amorphous fluorinated silicon oxide (SiOF) with 7 at.% fluorine (simulation cell Si36F8O68), one triplet O2 molecule, in the ring of 8 Si and 8 O atoms forming one cell's bottleneck, centred 2.46 Å from the nearest atom of the undisturbed network, closest approach 2.63 Å (O to O)
functional: PBE0-D3(BJ) on r²SCAN+rVV10 geometries
remark: not checked against measurements; the glass is a bond-switching model; the search can miss sites where the gas takes an electron or reacts; the top is approximate, as no saddle converged
barrier to permeation (highest point of the easiest path through the glass, relative to the free gas): 0.27 eV
barrier to diffusion (highest point of the easiest path through the glass, relative to the lowest site): 0.48 eV

Na interstitial in carbon-doped oxide (SiCOH) with CH3:Si = 2:3, averaged over cells with only the lowest-energy site of each counted
functional: PBEsol on r²SCAN geometries
remark: not checked against measurements; the glass is a bond-switching model; charge or spin leaves the guest in some cells
transition level above valence band (+1/0): 5.01 eV

freestanding ZrO2 membrane with (-111) faces and 6 cation layers, derived from the monoclinic P21/c polymorph, clean surfaces, 2 Y substituting for Zr and 1 O vacancy per 44 Å² cell, dopants in the central layers
functional: r²SCAN+rVV10
remark: not checked against measurements
solution energy (taking up bixbyite Y2O3 and giving off monoclinic ZrO2): 0.698 eV per Y
magnitude of the change on doping in the vacuum-level step: 0.40 eV

quartz-type GeO2, chlorine-for-oxygen substitution (Cl_O)
functional: hybrid DFT (HSE06)
remark: a further charge may be stable; this method missed its lab check
highest stable charge: 1 e
lowest stable charge: -1 e